Simulation summary

tetragonal GaAg2Te2Br [I-4m2, tetragonal] (element: Ag) was studied in r2SCAN, where its minimum frequency of the Γ-point optical and cell-doubling zone-boundary phonons (r2SCAN) equals 15 cm⁻¹.